r²SCAN predicts that a Pd substitutional on Ta (Pd_{Ta}) in tantalum nitride [P6̄m2] has a Bader charge of Pd of 0.00 e, a magnetic moment of Pd of 0 μB, a relaxation volume of 0.9 Å³, a shortest Pd-N distance of 2.32 Å and a shortest Pd-Ta distance of 2.73 Å.
r2SCAN on r2SCAN+rVV10 geometries gives a surface Pd atom (bonded to 9 Pd, and to Si of the adsorbate; level with the adsorbate-free surface's top heavy atom) beside the adsorbed product of the step SiH4 → SiH3* + H* on clean (111) surface of palladium (surface concentration Γ = 0.95 nm⁻²) (remark: the product may have lower forms) a Bader charge of Pd (ground state) of -0.38 e and a Bader charge of Pd (with the core hole, counting its charge) of -0.11 e.